Simulation summary

compound  symmetry  system  method  remark  E_f [eV]
ordered Ge0.5Si0.5O2  P2_1/c, no. 14  neutral oxygen vacancy (next to 1 Ge and 2 Si), pure-element reservoirs, 36-atom supercell  DFT-PBE  -  4.85
K4IrO4  I4/m, no. 87  neutral oxygen vacancy, pure-element reservoirs, 36-atom supercell  DFT (LDA)  doubtful: it includes the strain energy of another functional's geometry  4.17
PtSe2  -  neutral selenium vacancy in a sheet, in the platinum-rich limit, using a cell of 36 atoms  optB88-vdW  doubtful: it includes the strain energy of another functional's geometry  1.66
MgCd2Zn3O6  Cm, no. 8  neutral cadmium vacancy (site 2 of 2), pure-element reservoirs, 36-atom supercell  DFT (r2SCAN)  -  5.22
SrRuO3  Cmcm, no. 63  neutral ruthenium vacancy, pure-element reservoirs, 30-atom supercell  optB88-vdW  doubtful: it includes the strain energy of another functional's geometry  2.79
MoSSe  P3m1, no. 156  neutral sulfur vacancy (site 2 of 4), pure-element reservoirs, 36-atom supercell  optB88-vdW  doubtful: it includes the strain energy of another functional's geometry  3.22
NiSe2  Pa-3  neutral Ni-on-Se antisite, 24-atom cell, Ni-rich  PET-OMat-S (machine-learned potential)  -  0.85
ordered Ga0.5Al0.5N  P3m1, no. 156  neutral gallium antisite on the aluminum site, 36-atom supercell at -2% equibiaxial strain parallel to (0001), pure elements as reservoirs  PBE+D3  doubtful: it includes the strain energy of another functional's geometry  2.00